Simulation summary

GW (G0W0 from r2SCAN) run on MgSnO3 (P21/m), in the unit cell of MgGeO3 finished: computed minimum vertical band gap = 3.876 eV
DFT (PBEsol) run on Ca2MgZnGa4Al2 (C222) finished: density of states N(E) averaged over approximately E_F ± 0.4 eV = 0.250 states/eV per atom, VRH shear modulus G = 45.71 GPa, Young's modulus (Voigt–Reuss–Hill average) = 110.0 GPa, highest zone-center phonon frequency of the computed cell = 319.4 cm⁻¹, mixing energy relative to CaMgGa2Al and CaZnGa2Al in the I-4m2 structure = 5.641 meV/atom, ν_H = 0.203